DFT results

We ran r²SCAN on the (114) surface of Gd2CoGa4Ge2 (I4/mmm) and found that its surface energy γ is 1.2 J/m2. We ran r²SCAN+rVV10 on a (012)-oriented surface of TiSCl (Pmmn) and found that its surface energy γ is 0.3 J/m2. We ran r²SCAN on a (02-21)-oriented surface of Ni9MgLa2 (R3m) and found that its surface energy γ is 1.6 J/m2. When a (30-1)-oriented surface of Pd7Mn3 (C2/m) is calculated with r²SCAN, the surface energy γ is 1.7 J/m2. We ran r²SCAN on a (102)-oriented surface of Zn2CdMgS4 (I-42m) and found that its surface energy γ is 0.5 J/m2. We ran r²SCAN on a (111)-oriented surface of Ga16Ir7Ti6 (Fm-3m) and found that its surface energy γ is 1.4 J/m2. When a (0001)-oriented surface of AlFe3Ge (R-3m) is calculated with r²SCAN, the surface energy γ is 1.6 J/m2. When the (211) surface of Zr3Ru4In (Im-3m) is calculated with r²SCAN, the surface energy γ is 2.4 J/m2. We ran r²SCAN on a (110)-oriented surface of Na2RbSbSe4 (I-42m) and found that its surface energy γ is 0.3 J/m2. We ran r²SCAN on the (111) surface of MnP-type IrSi (Pnma) and found that its surface energy γ is 2.1 J/m2. When the (0001) surface of La9Al5Se21 (R3) is calculated with r²SCAN, the surface energy γ is 0.6 J/m2. We ran LDA on a (100)-oriented surface of GaRh3Mg3 (Cmmm) and found that its surface energy γ is 1.6 J/m2. When a (120)-oriented surface of Ta3Zr2Ge4 (Pnma) is calculated with r²SCAN, the surface energy γ is 2.0 J/m2. When a (010)-oriented surface of InLaSrO4 (Pca2_1) is calculated with r²SCAN, the surface energy γ is 0.9 J/m2. When the (110) surface of AlTaO4 (Pbcn) is calculated with r²SCAN, the surface energy γ is 1.4 J/m2. We ran r²SCAN on a (103)-oriented surface of IrLa4 (I4_1/amd) and found that its surface energy γ is 0.8 J/m2. We ran r²SCAN on a (110)-oriented surface of ordered Sn0.25Ge0.5Si0.25 (I-42d) and found that its surface energy γ is 1.1 J/m2. We ran r²SCAN on a (11-26)-oriented surface of ZrLi2TeO6 (R3) and found that its surface energy γ is 1.4 J/m2. When a (01-11)-oriented surface of Pd2SrLiAs2 (P-3m1) is calculated with r²SCAN, the surface energy γ is 0.7 J/m2. When a (321)-oriented surface of InBa (Pm-3m) is calculated with r²SCAN, the surface energy γ is 0.5 J/m2. We ran r²SCAN+rVV10 on a (310)-oriented surface of Cd2Ge2SbAs3 (C2) and found that its surface energy γ is 0.7 J/m2. When a (10-2)-oriented surface of Mn3P2O8 (P2_1/c) is calculated with r²SCAN+rVV10, the surface energy γ is 0.7 J/m2. When a (001)-oriented surface of Ga3Zr (I4/mmm) is calculated with r²SCAN, the surface energy γ is 1.6 J/m2. When a (113)-oriented surface of AlTi2Si3 (Amm2) is calculated with r²SCAN, the surface energy γ is 1.7 J/m2.